{"compound": "tetragonal MnCo3", "space_group": "P4/mmm", "system": "(001) slab", "method": "r2SCAN", "surface energy [J/m2]": 2.55}
{"compound": "orthorhombic ScHfB4", "space_group": "Pmma", "system": "(013) slab", "method": "r2SCAN", "surface energy [J/m2]": 3.10}
{"compound": "monoclinic Lu2Sc4SiS5", "space_group": "C2/m", "system": "(10-1) slab", "method": "r2SCAN", "surface energy [J/m2]": 0.71}
{"compound": "trigonal TiSi15C16", "space_group": "P3m1", "system": "(01-12) slab", "method": "r2SCAN", "remark": "may be polar", "surface energy [J/m2]": 3.20}
{"compound": "orthorhombic ordered AlAs0.2P0.8", "space_group": "Cmc21", "system": "(530) slab", "method": "r2SCAN+rVV10", "surface energy [J/m2]": 1.03}
{"compound": "BeB2CN4", "space_group": "I-4", "system": "(102) surface", "method": "r2SCAN", "surface energy [J/m2]": 2.31}
{"compound": "triclinic NaCa3Gd4Ti3Ta4NbO28", "space_group": "P1", "system": "(010) slab", "method": "r2SCAN", "surface energy [J/m2]": 1.33}
{"compound": "monoclinic thionyl fluoride", "space_group": "P21", "system": "(10-1) slab", "method": "r2SCAN+rVV10", "surface energy [J/m2]": 0.11}